Computed values

dissociation of adsorbed CH2N into adsorbed CH2 and N on Mo(111) | rev-vdW-DF2 (remark: not checked against measurements) | energy change of the surface reaction, each species adsorbed on its own: -0.48 eV
cleavage of adsorbed CH3C(CH2)CH2 into a surface-bound trimethylenemethane ligand and one hydrogen adatom on Ru(10-11), tmm: trimethylenemethane | r2SCAN+rVV10//rev-vdW-DF2 (remark: not checked against measurements) | energy change of the surface reaction, each species adsorbed on its own: -0.44 eV